We ran r2SCAN meta-GGA on an O atom (bonded to 2 In and 1 Zn; 3.38 Å from the defect) at an O vacancy holding one H (charge +1; as H on metal; the missing O was bonded to 2 Ga and 1 Zn; nearest metals Ga at 1.8 Å, Ga at 1.9 Å, Zn at 2.6 Å, Zn at 3.0 Å and Zn at 3.2 Å) in low-density amorphous InGaZnO$_{4}$ (5.24 g/cm³) (remark: not checked against measurements; a learned potential made the glass; without the cell's charged background, about 0.2 eV higher per unit of positive charge; with the core hole its sign may differ) and found that its initial-state ΔBE(O 1s) vs. the O mean in the defect-free film is -0.92 eV and its defect-induced initial-state shift in the O 1s binding energy of the same atom is 0.09 eV.
We ran r2SCAN meta-GGA on an O atom (bonded to 3 Ga; 3.17 Å from the defect) at an O vacancy holding one H (charge -1; as H on metal; the missing O was bonded to 3 Ga; nearest metals Ga at 1.7 Å, Ga at 1.9 Å, Ga at 2.3 Å, Ga at 3.4 Å and Ga at 3.6 Å) in amorphous Ga$_{2}$O$_{3}$ (a-Ga$_{2}$O$_{3}$) (remark: not checked against measurements; a learned potential made the glass; metals trap two of the electrons, and in HSE06 such forms are almost never as stable as charge +1; without the cell's charged background, about 0.2 eV higher per unit of positive charge; with the core hole its sign may differ) and found that its initial-state ΔBE(O 1s) vs. the O mean in the defect-free film is -0.55 eV and its defect-induced initial-state shift in the O 1s binding energy of the same atom is -0.02 eV.